Within PET-OMat-S (machine-learned potential), trigonal Hf₂TiSiC₄ (P3m1, No. 156) (ordered P3m1 structure with 30% unlike-atom pairs) is found to have a GH of 49.67 GPa, an aggregate Young's modulus Y (VRH) of 135.0 GPa, a C11 of 236.2 GPa, a C12 of 121.1 GPa, a C13 of 124.4 GPa and a C33 of 224.0 GPa.
tetragonal Cd₄SiGe₃N₈ (P-4, No. 81) was studied in PET-OMAD-S (machine-learned potential), where its GH equals 71.22 GPa, its aggregate Young's modulus Y (VRH) equals 186.0 GPa, its C11 equals 240.8 GPa, its C12 equals 123.8 GPa, its C13 equals 133.6 GPa and its C33 equals 185.2 GPa.